{"compound": "Ca₂Pd₄ZnGe₃", "space_group": "P-4m2, no. 115", "method": "r2SCAN meta-GGA", "mean Bader charge on calcium atoms [e]": 1.45, "mean Bader charge on palladium atoms [e]": -0.76, "mean Bader charge on zinc atoms [e]": 0.26, "mean Bader charge on germanium atoms [e]": -0.04}
{"compound": "Sr₂Rh₅InB₂", "space_group": "P4/mbm, no. 127", "method": "r2SCAN meta-GGA", "mean Bader charge on strontium atoms [e]": 1.27, "mean Bader charge on rhodium atoms [e]": -0.54, "mean Bader charge on indium atoms [e]": 0.30, "mean Bader charge on boron atoms [e]": -0.08}
{"compound": "CeRhAl", "space_group": "Pnma, no. 62", "method": "r2SCAN meta-GGA", "mean Bader charge on cerium atoms [e]": 1.28, "mean Bader charge on rhodium atoms [e]": -2.40, "mean Bader charge on aluminum atoms [e]": 1.12}
{"compound": "W3P", "space_group": "I-42m", "method": "r2SCAN meta-GGA", "mean Bader charge on tungsten atoms [e]": 0.43, "mean Bader charge on phosphorus atoms [e]": -1.30}
{"compound": "CsCl-type CaPd", "space_group": "Pm-3m, no. 221", "method": "r2SCAN meta-GGA", "mean Bader charge on calcium atoms [e]": 1.34, "mean Bader charge on palladium atoms [e]": -1.34}
{"compound": "Co2Zn", "space_group": "C2/m", "method": "r2SCAN meta-GGA", "mean Bader charge on cobalt atoms [e]": -0.04, "mean Bader charge on zinc atoms [e]": 0.08}
{"compound": "NaInMo₂O₈", "space_group": "P-1, no. 2", "method": "r2SCAN meta-GGA", "mean Bader charge on sodium atoms [e]": 0.91, "mean Bader charge on indium atoms [e]": 2.10, "mean Bader charge on molybdenum atoms [e]": 2.75, "mean Bader charge on oxygen atoms [e]": -1.06}
{"compound": "K₇(P₆O₁₈)(NO₃)·H₂O", "space_group": "P1, no. 1", "method": "r2SCAN meta-GGA", "mean Bader charge on potassium atoms [e]": 0.89, "mean Bader charge on phosphorus atoms [e]": 3.84, "mean Bader charge on nitrogen atoms [e]": 0.89, "mean Bader charge on hydrogen atoms [e]": 0.62, "mean Bader charge on oxygen atoms [e]": -1.43}
{"compound": "Y₃Ni₂Zn₄", "space_group": "C2/m, no. 12", "method": "r2SCAN meta-GGA", "mean Bader charge on yttrium atoms [e]": 1.65, "mean Bader charge on nickel atoms [e]": -1.09, "mean Bader charge on zinc atoms [e]": -0.69}
{"compound": "Rb₄B₉Se₉", "space_group": "P-1, no. 2", "method": "r2SCAN meta-GGA", "mean Bader charge on rubidium atoms [e]": 0.84, "mean Bader charge on boron atoms [e]": 0.48, "mean Bader charge on selenium atoms [e]": -0.85}
{"compound": "Hf₂Nb₄C₃P₃", "space_group": "C2/c, no. 15", "method": "r2SCAN meta-GGA", "mean Bader charge on hafnium atoms [e]": 1.86, "mean Bader charge on niobium atoms [e]": 1.56, "mean Bader charge on carbon atoms [e]": -1.95, "mean Bader charge on phosphorus atoms [e]": -1.37}
{"compound": "Ti3Mo3Sb2", "space_group": "R32", "method": "r2SCAN meta-GGA", "mean Bader charge on titanium atoms [e]": 1.15, "mean Bader charge on molybdenum atoms [e]": -0.40, "mean Bader charge on antimony atoms [e]": -1.12}